At the r²SCAN level, YHfF7 (#4) shows a mass density of 4.82 g/cm³, an energy relative to competing phases of 14 meV/atom and a cohesive energy of 6.09 eV per atom.
According to r²SCAN+U+rVV10, Rb3Mo2Cl9 (#194) has a mass density of 3.34 g/cm³ and an energy relative to competing phases of -53 meV/atom.
At the r²SCAN level, Ti3MoGa2 (#164) shows a mass density of 6.75 g/cm³, an energy relative to competing phases of -45 meV/atom, a cohesive energy of 4.73 eV per atom and a N(EF) of 0.44 per eV per atom.
According to r²SCAN, Ga2Te3 (#9) has a mass density of 5.41 g/cm³, an energy relative to competing phases of -3 meV/atom and a cohesive energy of 2.90 eV per atom. Experiment gives Ga2Te3 (F-43m) a cohesive energy of 3.04 eV per atom (heats of formation). Experiment gives Ga2Te3 (α, F-43m) a density of 5.57 g/cm³ (300 K).
According to r²SCAN, zinc-blende InP (#216) has a mass density of 4.70 g/cm³ and a cohesive energy of 3.27 eV per atom. Measurements on it find a density of 4.8 g/cm³ (given as specific gravity) and a cohesive energy of 159 kcal/mol (zincblende).
According to r²SCAN+rVV10, Cu2AlBS4 (#82) has a mass density of 3.81 g/cm³, an energy relative to competing phases of 12 meV/atom and a cohesive energy of 4.52 eV per atom.
At the r²SCAN level, MnAl12 (#204) shows a mass density of 3.03 g/cm³, an energy relative to competing phases of 3 meV/atom, a cohesive energy of 3.63 eV per atom and a N(EF) of 0.29 per eV per atom.
According to r²SCAN+rVV10, HfMnAs (#62) has a mass density of 10.84 g/cm³, an energy relative to competing phases of -16 meV/atom, a cohesive energy of 5.20 eV per atom and a N(EF) of 0.54 per eV per atom.